DFT results

rev-vdW-DF2 predicts that monoclinic Sb2STe2 [Cm] (P = 1.5 GPa) has a calculated electronic band gap of 0.2 eV.